Calculated properties

At the r2SCAN level, La₂Mg₂Al₁₅ (space group R-3m) shows an E_form of -0.20 eV per atom.

According to r2SCAN, Hf2Nb2C3 (space group R-3m) has an E_form of -0.87 eV per atom.

At the HSE06 level, ThTa₂O₇ (space group C2/m) shows an E_form of -3.28 eV per atom.

According to vdW-DF3-opt2, Cu₂Sn (space group P4/nmm) has an E_form of -0.01 eV per atom.

According to r2SCAN, Ag₂HgSiS₄ (space group Pna2₁) has an E_form of -0.43 eV per atom.

According to r2SCANh, AcBiO3 (space group P21/c) has an E_form of -2.46 eV per atom.

At the r2SCAN level, Sc₃CO₂ (space group Immm) shows an E_form of -2.56 eV per atom.

According to r2SCAN+rVV10, GaTa4Te4Se4 (space group F-43m) has an E_form of -0.68 eV per atom.

At the r2SCAN level, Ba₂Pd₃ (space group Cmce) shows an E_form of -0.63 eV per atom.

According to r2SCAN, LiVO₃ (lithium metavanadate) (space group R3c) has an E_form of -2.50 eV per atom.

At the r2SCAN+U level, K₂CuF₄ (potassium tetrafluorocuprate(II)) (space group Cmce) shows an E_form of -2.58 eV per atom.

According to r2SCANh, Y2Te4O11 (space group C2/c) has an E_form of -1.99 eV per atom.

According to HSE06+D3, TlTaSe₃ (space group Pnma) has an E_form of -0.71 eV per atom.

At the r2SCAN+rVV10 level, CaCdZn2Se4 (space group I-42m) shows an E_form of -1.04 eV per atom.

At the r2SCAN+rVV10 level, BaCa₂Sb₂ (space group P-3m1) shows an E_form of -1.28 eV per atom.

At the r2SCAN level, TiCuGa₂ (space group P4/mmm) shows an E_form of -0.40 eV per atom.